Computed values

AsSc₄Te₄ (space group #12) was studied in r²SCAN+rVV10, where its average QTAIM charge of Sc equals 1.65 e, its average QTAIM charge of As equals -1.83 e and its average QTAIM charge of Te equals -1.19 e.

2H-copper indium oxide was studied in r2SCAN meta-GGA, where its DOS effective mass m_d* of the conduction band equals 0.51 m₀, its effective density of states in the conduction band at 300 K equals 9.1e+18 cm^-3, its energy offset of the second conduction band from the first equals 0.72 eV, its hole mass equals 3.0 m₀, its m*_DOS,h equals 11 m₀ and its effective density of states in the valence band at 300 K equals 8.8e+20 cm^-3.

LaSr₄Te₅ (space group #139) was studied in r²SCAN+rVV10, where its bare intraband plasma frequency ħω_p equals 2.04 eV, its smallest eigenvalue of the unscreened plasma frequency tensor equals 0.70 eV, its energy of the lowest plasmon mode equals 0.94 eV, its interband transition threshold equals 1.14 eV, its width of the transparency window above the plasmon equals 0.21 eV and its solar absorptance at zero transmittance equals 78 %.

CaCs₂O₁₂Pu₃ (space group #2) was studied in r²SCAN+U, where its magnetisation μ_0M equals 0.069 T.

Al₂Au₇Mg (space group #139) was studied in r2SCAN meta-GGA (remark: metallic, and in good metals electrons carry most of the heat), where its K/μ equals 4.33, its compressional wave velocity equals 3.43 km s⁻¹, its transverse sound velocity equals 1.44 km s⁻¹, its mean acoustic wave velocity equals 1.63 km s⁻¹, its Debye temperature T_D equals 185 K and its lower limit of lattice thermal conductivity equals 0.51 W/(m K).

Cl₇Na₃Tc (space group #8) was studied in r²SCAN+rVV10, where its average QTAIM charge of Na equals 0.89 e, its average QTAIM charge of Tc equals 1.73 e and its average QTAIM charge of Cl equals -0.63 e.

C₁₀H₂₀CdN₁₀O₁₀ (space group #2) was studied in r²SCAN+rVV10, where its energy spacing of the two uppermost valence bands equals 0.14 eV.

Within r2SCAN meta-GGA, Al₇AsY₁₂ (space group #140) is found to have an average QTAIM atomic volume of Y of 19.1 Å³, an average QTAIM atomic volume of Al of 37.4 Å³ and an average QTAIM atomic volume of As of 31.9 Å³.

C₈H₁₂MgN₂O₈ (space group #14) was studied in r²SCAN + spin-orbit coupling, where its valence-band spin-splitting energy equals 0.00 meV, its valence-band spin-splitting coefficient α equals 0.00 eV Å, its SOC-induced conduction-band spin splitting equals 0.00 meV and its spin-splitting parameter α of the conduction band equals 0.00 eV Å.

BiCs₃O₈P₂ (space group #164) was studied in r2SCAN meta-GGA, where its principal component of the electric field gradient at the bismuth site equals 14.0 ×10²¹ V/m², its EFG asymmetry parameter η at the Bi site equals 0.00, its unsigned quadrupole coupling constant (QCC) of Bi equals 143 MHz, its highest ν_NQR(Bi) equals 23.8 MHz, its principal component of the electric field gradient at the phosphorus site equals -2.13 ×10²¹ V/m² and its EFG asymmetry parameter η at the P site equals 0.00.

Within r2SCAN meta-GGA, CuS₄ScSn (space group #74) is found to have a 3d orbital population per Cu atom (occupied states) of 9.7, an occupied Cu 3d band centre relative to the VBM of -1.53 eV, a 3d orbital population per Sc atom (occupied states) of 1.6, a 5s orbital population per Sn atom (occupied states) of 1.2, an occupied Sn 5s band centre relative to the VBM of -8.41 eV and a 5p orbital population per Sn atom (occupied states) of 1.9.

HKO₈P₂Zn₂ (space group #2) was studied in r2SCAN meta-GGA, where its 3p orbital population per K atom (occupied states) equals 6.0, its occupied K 3p band centre relative to the VBM equals -10.89 eV, its 3d orbital population per Zn atom (occupied states) equals 9.9, its occupied Zn 3d band centre relative to the VBM equals -3.79 eV, its 1s orbital population per H atom (occupied states) equals 0.4 and its occupied H 1s band centre relative to the VBM equals -7.84 eV.